Calculated properties

Si(100)-(2×1), with one Cl on each dimer atom, etch step (*Ge)2(*SiCl)SiCl + HCl(g) → (*Ge)(*SiCl)SiCl2 + *GeH (HCl breaking the Si-Ge back bond; Ge in place of two of the site's Si neighbours), 1.18 nm² cell by r2SCAN+rVV10 => ΔE_ZPE, adsorbed reactant to TS -0.05 eV, ΔZPE (separated reactants → TS) -0.03 eV, vibrational zero-point correction to ΔE_ads of the unreacted molecule 0.02 eV, zero-point energy difference, product minus isolated reactants 0.05 eV
a-Si3N4 with 4.3 NH2/nm² and 4.3 NH/nm², tricarbonyl(2,3-dimethylbutadiene)ruthenium adsorbed on a full inhibitor layer of acetylacetone (enol) (bound by Hacac + NH2* → C5H7O2* + NH3; 3.4 per nm²), 1.16 nm² cell by r2SCAN+rVV10 (remark: one patch of a glass that a learned potential made; the slab has a lower form) => closest approach of the molecule's H to any inhibitor O atom 2.34 Å, precursor Ru height relative to the top of the undisturbed layer (highest heavy atom) 2.1 Å, adsorbate net charge from Bader analysis 0.00 e
wurtzite Zn0.67Mg0.33O with yttrium substituted on 4.17% of cation sites and a compensating cation-vacancy concentration of 2.08% of cation sites, stress-free, one quasi-random Zn29Mg16Y2O48 cell, uniform polarization reversal through the layered hexagonal structure by PBEsol (remark: not checked against measurements) => polarization switching barrier 36.0 meV per formula unit, energy of the switched state referenced to the as-built state, dopants staying on the same sites 0.8 meV per formula unit
4H-SiC (P63mc), F on C's site, on the quasi-cubic site of C, net spin 1 μB at charge 0 and 0 μB at charge -1, in a metastable form at charge -1 by HSE06 (remark: such energies were too low in their lab check) => vertical photoionisation energy for electron release from charge state -1 0.54 eV, vertical emission energy for recombination of a valence band hole with the defect in charge state -1 2.60 eV
adsorbed CH on the Ru/Si-terminated (110) surface of CsCl-type RuSi, 0.97 nm² cell by rev-vdW-DF2 (remark: not checked against measurements) => ΔE_f per adsorbate at 1.0 nm^-2 vs. CH4(g) and H2(g), mean 1.54 eV, ΔE_f per adsorbate at 4.1 nm^-2 vs. CH4(g) and H2(g), mean 1.41 eV, ΔE_f per adsorbate at 6.2 nm^-2 vs. CH4(g) and H2(g), mean 1.43 eV, ΔE_f per adsorbate at 8.2 nm^-2 vs. CH4(g) and H2(g), mean 1.52 eV, ΔE_f per adsorbate at 9.3 nm^-2 vs. CH4(g) and H2(g), mean 1.60 eV, ΔE_f per adsorbate at 10.3 nm^-2 vs. CH4(g) and H2(g), mean 1.65 eV
Cu3Pd (Pm-3m), antiphase boundary on (001), with a shift of 1/2[110] by r2SCAN (remark: this method missed its lab check) => fault energy per unit area -42.3 mJ/m²
free-standing wurtzite (P6_3mc) ZnO(11-20) slab with 10 cation layers, with 2 H2O taken up on each face per 29 Å² cell by one-shot HSE06 on r2SCAN+rVV10 orbitals and geometries (remark: this method missed its lab check; sensitive to the arrangement of H; the k-mesh can miss a band edge) => bulk-referenced ionization potential on the side with the higher vacuum level 6.76 eV, IE from the bulk valence band edge (lower-E_vac face) 6.73 eV
Ca2AgSi3 (Fmmm), r2SCAN structure, axes a < b < c by r2SCAN => ballistic-limit conductance per cross-sectional area, current crossing the (111) plane 0.114 ×10¹⁵ S/m²
H-decorated O vacancy near the interface of amorphous SiO2 on amorphous InGaZnO4 (interface model 2), 2.3 Å into the amorphous InGaZnO4 from interface 1 by HISS (remark: one site in one model; the defect moves or rebonds away from this site; an unsure charge correction; a lower structure may be missing; the passivant doesn't stay bonded at the defect; a nearby site is lower; a lower state of another sort isn't counted; includes a wider rearrangement of the stack; not checked against measurements) => defect passivation energy, H2 molecule reference, mid-gap Fermi level of amorphous InGaZnO4 (negative = energy released) -1.72 eV
3C-SiC crystal (F-43m) with 3.0×10²¹ gallium atoms per cubic centimeter incorporated on 6.25% of its silicon sites, periodic array of neutral dopants, at the undoped r2SCAN lattice, no spin-orbit coupling by r2SCAN (remark: not checked against measurements) => ΔE_VBM (doped minus undoped, host cores aligned) 0.192 eV, Bloch spectral weight of the VB edge 87 %, gallium character of the valence band edge 6.1 %, dopant-induced CB edge shift (host-core reference) 0.203 eV, Bloch spectral weight of the CB edge 97 %, atom-projected weight of Ga at the conduction band edge E_C 4.4 %
reaction chain-C6* → CCCCC* + C* on Al-terminated θ-CuAl2(001), chain-C6: a chain of bare carbon atoms by harmonic transition-state theory on rev-vdW-DF2 (remark: this method missed its lab check on barriers; the surface itself rearranges) => 200 °C forward rate constant, log10(k/s⁻¹) -2.6, 300 °C forward rate constant, log10(k/s⁻¹) 0.1, 400 °C forward rate constant, log10(k/s⁻¹) 2.0, 300 °C reverse rate constant per site at unit coverages, log10(k/s⁻¹) 0.0
Rh (Fm-3m), Cd on Rh's site by RPBE (remark: the same calculation in PBEsol missed its lab check) => principal value of the isotropic elastic dipole tensor, P (positive = expansive) 8.1 eV
reactant complex of the gas-phase ligand exchange Ir(acac)(cod) + AlH3 → IrH(cod) + AlH2(acac), singlet; acac: acetylacetonate, cod: 1,5-cyclooctadiene by ωB97X-D3(BJ) => entropy difference ΔS vs. free reactants (298 K, 1 bar) -152.2 J/(mol K), r_Ir–Al (extra reactant–reactant bond) 2.65 Å, Ir-Al MBO (additional reactant–reactant bond) 0.48, sum of Hirshfeld charges on the atoms of the first reactant 0.33 e
elementary step cyclo[CH2CH2CH2CHCH]* → cyclo[CH2CH2CHCHCH]* + H* on the W(110) surface by rev-vdW-DF2 => stretched C-H bond length in the TS geometry (bond breaking) 1.53 Å, rigid-slab imaginary frequency at the first-order saddle point, given as a positive number 941 cm-1, net charge on the adsorbate at the saddle point (Bader partitioning) -0.94 e, ZPVE correction to the forward barrier height -0.16 eV
O-site N dopant in low-density a-InGaZnO4 (4.75 g/cc), at an O site originally bonded to Ga at 1.82 Å, In at 2.15 Å, In at 2.16 Å by r2SCAN (remark: a learned potential made the glass; not checked against measurements, and a related check on crystals missed; one site in one model) => reaction energy for filling the oxygen vacancy with ½N2 (charge state 0 → -1, Fermi level at the CBM, negative if favorable) 0.21 eV, reaction energy for filling the oxygen vacancy with ½N2 (charge state +2 → -1, Fermi level at the CBM, negative if favorable) 0.00 eV
alpha-Al2O3 (R-3c), Sb_Al defect, charge +2, atom: Al with 6 O at 1.80 to 2.10 Å, 2.8 Å from the defect by r2SCAN => QTAIM atomic charge of Al in the ground state 2.50 e, Δq_Bader(Al) relative to the pristine bulk -0.01 e
a-In–Ga–Zn–O with cation ratio In:Ga:Zn = 2:1:1, O atom (bonded to 2 In and 1 Zn; 3.17 Å from the defect) at an O vacancy holding one H (charge +1; as H on metal; the missing O was bonded to 4 In; nearest metals In at 2.0 Å, In at 2.3 Å, In at 2.5 Å, In at 2.7 Å and In at 3.6 Å) by r2SCAN (remark: such values missed their lab check; a learned potential made the glass) => nuclear quadrupole coupling constant C_Q of ¹⁷O 5.05 MHz, quadrupolar asymmetry parameter η_Q 0.34
magnesium-doped HfO2, monoclinic P21/c polymorph, 3.12% cation-site substitution, 1.56% of O sites vacant as compensation, clamped to the polar phase's (111) plane at -1% biaxial strain, in its own lowest orientation, one quasi-random Hf31MgO63 cell by PBEsol (remark: not checked against measurements; the monoclinic phase is strongly distorted) => shortest lattice parameter of the pseudocubic cell 5.035 Å, intermediate edge length of the pseudocubic cell 5.148 Å, longest pseudocubic axis 5.354 Å
C_i near the SiO2/4H-SiC interface on the polar c-plane faces, 1.0 Å into the amorphous SiO2 from interface 1, the Si face, (0001), of 4H-SiC against SiO2, bonded to 1 H + 1 O + 1 Si at charge +2, bonded to 1 O + 3 Si at charge -2, Fermi level at the VBM of 4H-SiC, against graphite by HSE06 (remark: one site in one model; the defect moves or rebonds away from this site; not checked against measurements) => defect formation energy in charge state +2 2.51 eV, defect formation energy in charge state +1 3.12 eV, defect formation energy in charge state 0 3.00 eV
gaseous Hf(HCOO)Cl3 by ωB97X-D3(BJ) => permanent dipole moment 3.30 D
reaction Ru(dmbd)(CO)3(g) + 3 [Al(N(CH3)2)3]2(g) → RuAl6(s) + dmbd(g) + 9 HN(CH3)2(g) + 9 CH3NCH2(g) + 3 CO(g), dmbd: 2,3-dimethylbutadiene by ωB97M-V with measured sublimation enthalpies and rev-vdW-DF2's formation energy of the solid (remark: this method missed its lab check) => reaction enthalpy at 298 K 21.37 eV
AlMe3 adsorbed on bare amorphous HfO2, coverage 0.84 per nm², intact by r2SCAN+rVV10 (remark: one small patch, and a learned potential made the glass) => Bader net charge on the adsorbed molecule or its fragments 0.19 e, VL shift upon adsorption -0.12 eV
clean molybdenum (110) surface, reaction [C5H7O2]* + MoCp2H2 → H* + [C5H7O2]MoH(C5H5)2* (MoCp2H2 = bis(cyclopentadienyl)dihydridomolybdenum) at a full inhibitor layer of acetylacetone (enol) (bound by Hacac → C5H7O2* + ½ H2; 3.3 per nm²), 1.54 nm² cell by optB88-vdW//r2SCAN+rVV10 (remark: not checked against measurements; from a constrained structure, not a true saddle; its electronic state is in doubt) => ΔE‡ relative to the separated reactants 5.83 eV, energy barrier with respect to the adsorbed state 6.57 eV
elementary step Nb(CH2)* → Nb* + CH2* on the Si-terminated NbSi2(10-12) slab by harmonic transition-state theory on rev-vdW-DF2 (remark: this method missed its lab check on barriers) => 200 °C forward rate constant, log10(k/s⁻¹) 4.9, 300 °C forward rate constant, log10(k/s⁻¹) 6.3, 400 °C forward rate constant, log10(k/s⁻¹) 7.3